Calculated properties

[LC-ωPBE-D3(BJ)/SMD//B3LYP-D4] Zr–N hydrolysis step in wet etching of surface-oxidized zirconium nitride by pure water (ZrF3-NH2 cluster), 3 further explicit waters, in pure water, hydrolysis (remark: this method missed its lab check; the change with temperature is unreliable; the metal has fewer neighbors than in many solids, so may react far more easily than its film; the metal may hold too few waters; ωB97M-V's barriers on metals are below measured ones): log10(k_Eyring/s⁻¹) per bond at 80 °C in pure water = 4.9, log10(k_Eyring/s⁻¹) per bond at 160 °C in pure water = 6.2
[PBEsol (partly with r2SCAN force constants) + T-matrix and Boltzmann transport] zinc-blende GeSi, Ir replacing Si, ordered model, charge +1, no free-carrier scattering, 1e20 defects/cm³ (remark: the same calculation in r2SCAN missed its lab check on dopants that give free carriers; from a small supercell, whose images affect the defect strongly; the real, disordered material conducts heat much less well): defect contribution to the mean phonon scattering rate at 0.5 THz = 0.084 ns⁻¹, defect contribution to the mean phonon scattering rate at 1 THz = 2.1 ns⁻¹, defect contribution to the mean phonon scattering rate at 1.5 THz = 44 ns⁻¹, defect contribution to the mean phonon scattering rate at 2 THz = 150 ns⁻¹, defect contribution to the mean phonon scattering rate at 3 THz = 56 ns⁻¹, defect contribution to the mean phonon scattering rate at 4 THz = 66 ns⁻¹
[r2SCAN+rVV10] bare rutile TiO2(110), reaction MeOH → OMe* + H* (dissociative adsorption), 1.15 nm² cell (remark: sensitive to the slab's thickness): product-state bond length of the newly formed H–O bond = 0.97 Å, product-state bond length of the newly formed O–Ti bond = 1.80 Å
[rev-vdW-DF2] surface reaction SiH2I2_ad → SiH2I_ad + I_ad on Si-terminated MoSi2(112) (tetragonal phase) in the presence of 14.5 coadsorbed F per nm², 1.24 nm² cell (remark: not checked against measurements; the surface itself rearranges; an adsorbed state may be short-lived; the layer rearranges into a higher form than its reference, and a lower one may exist; the layer has a lower arrangement that the search missed; may include a further rebuilding of the surface): Δ_rE for separately adsorbed species = 0.25 eV
[a mean-field microkinetic model on optB88-vdW//rev-vdW-DF2 (worse than guessing on published processes)] thermal ALD of CuAl2 on Al/Cu-terminated θ-CuAl2(101) from Cu(P(CH3)3)Cp, then Al(N(CH3)2)3, then H2, doses: 10 Pa for 2 s then 100 Pa for 10 s then 100 Pa for 10 s, with 5 s purges (remark: this model missed its lab check; the precursor already loosens a ligand as it lands; the model has no sink for the precursor's carbon, so any that stays limits growth; saturation is unsure, as dense layers rebuild the surface; unlimited, CVD-like growth from an endless supply of gas, off the film's composition, with solid C favoured; the amount may depend on the film's assumed reach; the co-reactant alone keeps depositing its own metal): net Al growth per cycle at 400 °C = 410 atoms/nm², net Cu growth per cycle at 400 °C = 39 atoms/nm²
[HSE] silicon-I, Sn at a substitutional site complexed with Pt at a substitutional site, charge -1, spin 1/2, about C1 symmetry, nucleus: Si with 4 Si at 2.36 Å, 5.9 Å from the atom with the most spin, mean of 2 alike (remark: sensitive to the k-mesh; rough, as it's sensitive to the k-mesh; the isotropic part lacks core polarization): ²⁹Si A-tensor principal component of least magnitude = -28.1 MHz, middle principal silicon-29 HFC value by magnitude = -28.9 MHz, largest-magnitude principal component of A(²⁹Si) = -40.1 MHz
[HSE] wurtzite AlN (P63mc), Zr on Al's site next to interstitial N, charge +1, spin 1/2, about C1 symmetry, nucleus: N with 1 N at 1.34 Å, 1 Al at 1.79 Å and 1 Zr at 2.06 Å, part of the defect and with the most spin: spin-up minus spin-down p occupation in the atom's PAW sphere = 0.385 electrons
[RPBE on rescaled PBEsol geometries] cobalt (Fm-3m), step along [010] on the (100) surface, unreconstructed, one layer high, from the vicinal (501) surface with terraces 8.7 Å wide (remark: the same calculation in r2SCAN+rVV10 missed its lab check): step energy per repeat unit along the edge = 367 meV, formation energy per unit length of step edge = 103.3 meV/Å
[r2SCAN+rVV10] metal-ferroelectric-metal stack of (111)-oriented Pca2_1 Hf0.5Zr0.5O2 and Ir(111) electrodes at zero bias, 6 cation planes thick, ordered alloy, fcc Ir strained to fit the film, abrupt single-domain model, polarization counted from cubic fluorite, with 1/2 F added for each outermost cation at its top interface, polarized away from the top interface, planes counted from the interface that the polarization points away from (remark: not checked against measurements): layer-resolved out-of-plane cation–anion polar shift (cation layer 1) = 0.38 Å, layer-resolved out-of-plane cation–anion polar shift (cation layer 2) = 0.16 Å, layer-resolved out-of-plane cation–anion polar shift (cation layer 3) = 0.16 Å, layer-resolved out-of-plane cation–anion polar shift (cation layer 4) = 0.17 Å, layer-resolved out-of-plane cation–anion polar shift (cation layer 5) = 0.16 Å, layer-resolved out-of-plane cation–anion polar shift (cation layer 6) = 0.22 Å
[HSE] beta-silicon nitride, Ir interstitial, charge -2, spin 1/2, about C3h symmetry, nucleus: N with 3 Si at 1.71 to 1.78 Å, 2.98 Å from the atom with the most spin, mean of 6 alike (remark: this charge is never the stable one): spin-up minus spin-down p occupation in the atom's PAW sphere = 0.020 electrons
[r2SCAN on HSE06 geometries] zirconium silicate (I41/amd), Si vacancy complexed with P replacing Si, charge 0, spin 1/2, about Cs symmetry, nucleus: P with 4 O at 1.53 to 1.55 Å, part of the defect, 3.4 Å from the atom with the most spin: Voronoi spin population of the atom = 0.000 electrons
[CCSD(T)//ωB97X-D3(BJ)] gas-phase protolysis Ir(CH2CHCHCH2)Cp + N2H4 → Ir(CH2CHCHCH2)(NH2NH) + CpH (remark: the same calculation in ωB97M-V missed its lab check on transition metals' reaction enthalpies): heat of reaction ΔH at 298 K = 155.0 kJ mol⁻¹